{"formula": "RbPuH2Br8", "sg": "P-1", "xc": "r2SCAN+rVV10 shifted to the HSE06 gap", "theoretical absorption onset relative to the band gap [eV]": 0.25, "direct optical absorption onset E_onset at 10 μm⁻¹ [eV]": 1.92, "optical absorption coefficient for vertical transitions at a wavelength of 589 nm [per μm]": 14, "η_max of an ideal 0.5 μm thick solar cell (direct transitions only) [%]": 24.1}
{"formula": "Tl4CeSe4 (thallium cerium selenide)", "sg": "#12", "xc": "r2SCAN+rVV10 shifted to the HSE06 gap", "theoretical absorption onset relative to the band gap [eV]": 0.52, "direct optical absorption onset E_onset at 10 μm⁻¹ [eV]": 2.26, "optical absorption coefficient for vertical transitions at a wavelength of 589 nm [per μm]": 7.9, "η_max of an ideal 0.5 μm thick solar cell (direct transitions only) [%]": 18.8}
{"formula": "Re2Cs3NCl10", "sg": "#139", "xc": "r2SCAN+rVV10 shifted to the HSE06 gap", "theoretical absorption onset relative to the band gap [eV]": 0.17, "direct optical absorption onset E_onset at 10 μm⁻¹ [eV]": 3.45, "optical absorption coefficient for vertical transitions at a wavelength of 589 nm [per μm]": 0.00, "η_max of an ideal 0.5 μm thick solar cell (direct transitions only) [%]": 6.9}
{"formula": "Na5AuP2", "sg": "P63/mmc", "xc": "r2SCAN shifted to the HSE06 gap", "theoretical absorption onset relative to the band gap [eV]": 0.73, "direct optical absorption onset E_onset at 10 μm⁻¹ [eV]": 2.20, "optical absorption coefficient for vertical transitions at a wavelength of 589 nm [per μm]": 4.9, "η_max of an ideal 0.5 μm thick solar cell (direct transitions only) [%]": 15.5}
{"formula": "MnCsSbS3", "sg": "#63", "xc": "r2SCAN+rVV10 shifted to the HSE06 gap", "theoretical absorption onset relative to the band gap [eV]": 0.10, "direct optical absorption onset E_onset at 10 μm⁻¹ [eV]": 1.11, "optical absorption coefficient for vertical transitions at a wavelength of 589 nm [per μm]": 1.5, "η_max of an ideal 0.5 μm thick solar cell (direct transitions only) [%]": 26.7}
{"formula": "LuBi2O4Br", "sg": "P4/mmm", "xc": "r2SCAN shifted to the HSE06 gap", "theoretical absorption onset relative to the band gap [eV]": 0.69, "direct optical absorption onset E_onset at 10 μm⁻¹ [eV]": 4.38, "optical absorption coefficient for vertical transitions at a wavelength of 589 nm [per μm]": 0.00, "η_max of an ideal 0.5 μm thick solar cell (direct transitions only) [%]": 3.4}
{"formula": "OsBr2F2", "sg": "#65", "xc": "r2SCAN+rVV10 shifted to the HSE06 gap", "theoretical absorption onset relative to the band gap [eV]": 0.05, "direct optical absorption onset E_onset at 10 μm⁻¹ [eV]": 2.89, "optical absorption coefficient for vertical transitions at a wavelength of 589 nm [per μm]": 0.00, "η_max of an ideal 0.5 μm thick solar cell (direct transitions only) [%]": 11.8}
{"formula": "cadmium sulphide (CdS)", "sg": "#186", "xc": "r2SCAN+rVV10 shifted to the HSE06 gap", "theoretical absorption onset relative to the band gap [eV]": 0.02, "direct optical absorption onset E_onset at 10 μm⁻¹ [eV]": 3.42, "optical absorption coefficient for vertical transitions at a wavelength of 589 nm [per μm]": 0.00, "η_max of an ideal 0.5 μm thick solar cell (direct transitions only) [%]": 18.4}
{"formula": "Ga5P3Se2S", "sg": "#25", "xc": "r2SCAN shifted to the HSE06 gap", "theoretical absorption onset relative to the band gap [eV]": 0.43, "direct optical absorption onset E_onset at 10 μm⁻¹ [eV]": 3.55, "optical absorption coefficient for vertical transitions at a wavelength of 589 nm [per μm]": 0.00, "η_max of an ideal 0.5 μm thick solar cell (direct transitions only) [%]": 8.1}
{"formula": "Mo3Te4Se2", "sg": "#156", "xc": "r2SCAN+rVV10 shifted to the HSE06 gap", "theoretical absorption onset relative to the band gap [eV]": 0.78, "direct optical absorption onset E_onset at 10 μm⁻¹ [eV]": 1.65, "optical absorption coefficient for vertical transitions at a wavelength of 589 nm [per μm]": 30, "η_max of an ideal 0.5 μm thick solar cell (direct transitions only) [%]": 10.3}
{"formula": "MnK2Se2S", "sg": "#2", "xc": "r2SCAN+rVV10 shifted to the HSE06 gap", "theoretical absorption onset relative to the band gap [eV]": 0.06, "direct optical absorption onset E_onset at 10 μm⁻¹ [eV]": 1.05, "optical absorption coefficient for vertical transitions at a wavelength of 589 nm [per μm]": 18, "η_max of an ideal 0.5 μm thick solar cell (direct transitions only) [%]": 28.6}
{"formula": "Hg4MnTe5", "sg": "I-4", "xc": "r2SCAN+rVV10 shifted to the HSE06 gap", "theoretical absorption onset relative to the band gap [eV]": 0.03, "direct optical absorption onset E_onset at 10 μm⁻¹ [eV]": 1.84, "optical absorption coefficient for vertical transitions at a wavelength of 589 nm [per μm]": 19, "η_max of an ideal 0.5 μm thick solar cell (direct transitions only) [%]": 22.4}
{"formula": "Sb2Se3", "sg": "R-3c", "xc": "r2SCAN+rVV10 shifted to the HSE06 gap", "theoretical absorption onset relative to the band gap [eV]": 0.32, "direct optical absorption onset E_onset at 10 μm⁻¹ [eV]": 1.36, "optical absorption coefficient for vertical transitions at a wavelength of 589 nm [per μm]": 51, "η_max of an ideal 0.5 μm thick solar cell (direct transitions only) [%]": 5.8}
{"formula": "AgSO4", "sg": "Pnma", "xc": "r2SCAN shifted to the HSE06 gap", "theoretical absorption onset relative to the band gap [eV]": 0.04, "direct optical absorption onset E_onset at 10 μm⁻¹ [eV]": 1.96, "optical absorption coefficient for vertical transitions at a wavelength of 589 nm [per μm]": 51, "η_max of an ideal 0.5 μm thick solar cell (direct transitions only) [%]": 26.0}
{"formula": "Tl2TbBiSe4 (thallium terbium bismuth selenide)", "sg": "#10", "xc": "r2SCAN+rVV10 shifted to the HSE06 gap", "remark": "4f levels left out", "theoretical absorption onset relative to the band gap [eV]": 0.84, "direct optical absorption onset E_onset at 10 μm⁻¹ [eV]": 2.35, "optical absorption coefficient for vertical transitions at a wavelength of 589 nm [per μm]": 6.6, "η_max of an ideal 0.5 μm thick solar cell (direct transitions only) [%]": 12.3}
{"formula": "Cu2BaSiS4", "sg": "#23", "xc": "r2SCAN shifted to the HSE06 gap", "theoretical absorption onset relative to the band gap [eV]": 0.75, "direct optical absorption onset E_onset at 10 μm⁻¹ [eV]": 3.54, "optical absorption coefficient for vertical transitions at a wavelength of 589 nm [per μm]": 0.00, "η_max of an ideal 0.5 μm thick solar cell (direct transitions only) [%]": 9.4}